Calculated properties

Formula	Symmetry	Theory	Transverse speed of sound in a polycrystal [km/s]	Elastic Debye temperature [K]
Ga4SbP3	P-43m	GGA-PBEsol	3.117	367.4
Hf3TiN4	Pm-3m	LDA	3.868	579.5
Cd4SeS2Te	Pm	GGA-PBE	1.738	188.7
FeTeS	Pmn21	GGA-PBE	3.540	449.1
Ta3Nb2WC6	P-62m	PET-OMat-S (machine-learned potential)	3.400	501.3
Pt2Co2Cu11Ni	I4/mmm	EAM (force field)	2.270	334.8
AlGa3N4	P-43m	GGA-PBEsol	4.472	662.7
FeCoPtPdNi8	Pm	EAM (force field)	2.468	365.3
SnSiGe2	Cm	GFN1-xTB (tight binding)	2.452	278.9
GaIn4Sb5	Imm2	PET-OMAD-S (machine-learned potential)	1.897	195.7
GaAl4Sb5	R3m	GGA-PBEsol	2.557	275.1
Cd4HgZnSe3Te3	Cm	Stillinger-Weber (force field)	1.949	209.0
Rb2Mg8YLuSb8	C2/m	GGA-PBEsol	2.364	254.2
Zn2ScGa3O8	R-3m	MACE-MPA-0+D3(BJ) (machine-learned potential)	3.557	533.4
SrMgO4	P21/c	GGA-PBEsol	3.435	500.7
Al3PAs2	P3m1	GGA-PBE	3.622	423.3
Ba2ScGaO4F2	I4/mmm	SevenNet-l3i5 (machine-learned potential)	3.410	466.6
Al3InP4	P-43m	CHGNet 0.3.0 (machine-learned potential)	2.137	257.5
MgZnAl4O8	F-43m	MACE-MPA-0+D3(BJ) (machine-learned potential)	5.006	783.5
In3Ga2P5	Imm2	GFN1-xTB (tight binding)	2.714	311.2
Sr4AlIn3Sn4	P3m1	PET-MAD-S 1.6 (machine-learned potential)	2.090	219.9
Cd2HfZrO6	R3	MACE-MPA-0 (machine-learned potential)	2.991	421.2
Li4TaNb3O12	R3	SevenNet-l3i5+D3(BJ) (machine-learned potential)	3.106	468.5
MnW3	Fm-3m	SevenNet-0 (machine-learned potential)	1.544	210.3
B4AsN3	P-43m	GGA-PBEsol	7.392	1226
NaLiN2O6	R-3	MACE-MPA-0+D3(BJ) (machine-learned potential)	2.999	444.5
Na2TaNbO6	R3	MACE-MPA-0+D3(BJ) (machine-learned potential)	2.833	399.8
luzonite-type AlGa3As4	-	GFN1-xTB (tight binding)	2.294	267.1
InGa4As4P	I-4	GFN1-xTB (tight binding)	2.402	277.3
In2ScGaAl4N8	Cm	PET-OMAD-S+D3(BJ) (machine-learned potential)	3.913	569.1
Zn6SeSTe4	C222	Stillinger-Weber (force field)	2.284	257.2
HfTi2VO8	P-1	PET-OMat-S (machine-learned potential)	4.331	644.0